Simulation summary

When Te on As's site next to a vacancy of Ga in zinc-blende GaAs (F-43m) (charge -1, spin 1/2, about Cs symmetry) is calculated with PBEsol on HSE06 geometries (remark: sensitive to the k-mesh), the spin population summed over all As atoms is 0.82 electrons, the spin population summed over all Ga atoms is 0.17 electrons and the spin population summed over all Te atoms is 0.01 electrons.